Li2PdH3 (Cmcm) / r²SCAN / net spin moment 0.00 Bohr magnetons per atom
ordered Hf$_{0.5}$Zr$_{0.25}$Ti$_{0.25}$N (R$\bar{3}$m) / r²SCAN / compression modulus 271 GPa
NiPtS$_2$Cl$_2$ (P$\bar{3}$m1) / r2SCAN+rVV10 (remark: the magnetic order is undecided) / net spin moment 0.33 Bohr magnetons per atom
Ge5P6 (C2/m) / r2SCAN, harmonic / r2SCAN-calculated lowest optical vibrational frequency at Γ (minus sign for imaginary modes) 35 1/cm / r2SCAN maximum zone-center phonon frequency without the nonanalytic correction 432 1/cm / lowest cell-doubling phonon frequency (r2SCAN, negative if imaginary) -3 1/cm / maximum phonon frequency (r2SCAN) 432 1/cm
Sc$_6$Zr$_2$HC$_6$O (Fm$\bar{3}$m) / GGA-PBEsol / net spin moment 0.00 Bohr magnetons per atom
Ti$_4$VSiB$_2$ (I4/mcm) / r²SCAN / D$_{calc}$ 4.66 g/cm^3 / decomposition energy ΔE$_d$ (compound minus competing phases) 33 meV/atom / cohesive energy 5.77 eV per atom / DOS(E$_F$) 0.86 per eV per atom
CsPuO$_4$ (P2$_1$/c) / r²SCAN / volume 18.5 A^3/atom
In$_7$As$_5$S$_3$ (Cm) / r2SCAN+rVV10 / formation energy from the elements -0.46 eV per atom